Simulation summary

Compound & Symmetry & System & Functional & Remark & Theoretical gap between filled and empty levels [eV] \\
\hline
orthorhombic ordered Ge$_{0.75}$Si$_{0.25}$ & Pmc2$_{1}$ & neutral Ge monovacancy (VGe) (site 2 of 3), simulation box of 32 atoms & DFT-LDA & doubtful: a label or description may not fit the structure that was computed & 0.000 \\
rhombohedral AlAs$_{6}$Ga$_{6}$Sb & R3m & neutral Ga monovacancy (VGa) (site 6 of 6), simulation box of 42 atoms & r2SCAN+D3(BJ) & - & 0.000 \\
tetragonal AsBiGa$_{2}$ & I-42d & Ge substitutional on Bi (GeBi), x_Ge = 25% & HSE06 hybrid DFT & - & 0.000 \\
monoclinic PtS$_{2}$SnTe$_{2}$ & Pm & neutral Te self-interstitial (Te$_{i}$), simulation box of 24 atoms & HSE06+D3(BJ) & - & 0.000 \\